monoclinic HfO2 in P21/c, no. 14, osmium on the hafnium site, net spin 3 μB at charge +1 and 2 μB at charge 0; DD-r²SCAN (remark: from an extrapolated curve; such barriers missed their lab check, and real ones can be far lower); height of the crossing point above the initial-state minimum in the configuration coordinate diagram, electron capture at q = +1: 2.14 eV